Within r2SCAN+rVV10, WTaAgO₆ (R3) is found to have a mass per unit volume of 8.24 g/cc, an energy above the lowest-energy combination of other phases of 28 meV atom⁻¹ and an E_coh of 6.39 eV per atom.

A (1 0 2̄) slab of SnGaInO₅ (P2/m) was studied in r²SCAN, where its specific surface energy equals 1.0 J m-2.

InCuSeS (I2₁2₁2₁) (temperature: 300) was studied in r²SCAN, where its κ_L along the highest-κ direction at room temperature (r2SCAN, BTE) equals 6.47 W m⁻¹ K⁻¹, its mean κ_lat at room temperature with no phonon–isotope scattering (r2SCAN phonon BTE) equals 6.36 W m⁻¹ K⁻¹, its four-phonon contribution to the total scattering rate of heat-carrying phonons at room temperature (BTE, r2SCAN) equals 17.2 %, its phonon mean free path at 50% cumulative lattice thermal conductivity at room temperature (BTE, r2SCAN) equals 192.4 nm, its aa component of the lattice thermal conductivity tensor at room temperature (BTE with r2SCAN force constants) equals 6.47 W m⁻¹ K⁻¹ and its lattice thermal conductivity along the b axis at room temperature (BTE, r2SCAN) equals 6.36 W m⁻¹ K⁻¹.

LiNb10O18 (P21/c) was studied in r²SCAN, where its mass per unit volume equals 5.71 g/cc, its energy above the lowest-energy combination of other phases equals 32 meV atom⁻¹, its E_coh equals 6.70 eV per atom and its D(E_F) equals 0.23 per eV per atom.